DFT-PBE gives tetragonal Zr2Ag (I4/mmm, tetragonal) a density of states within about 0.2 eV of the Fermi energy of 0.662 states/eV per atom and a mean magnitude of the group velocity on the Fermi surface of 3.999 10⁵ m/s.